Compound & System & Theory & Remark & Core-level O 1s binding-energy shift (relative to O bonded to C and Si in gaseous SiMe3(OMe), after adding the adsorbate-free surface's work function) [eV] \\
\hline
Mo(110), with half a layer of O in threefold hollows (2×1) & O atom (bonded to C and Si, and to Mo of the surface) of intact adsorbed SiMe3(OMe), coverage 0.89 per nm² & PBEsol ΔSCF on r2SCAN+rVV10 geometries & not checked against measurements; at best metastable, as a reacted form is lower & 0.09 \\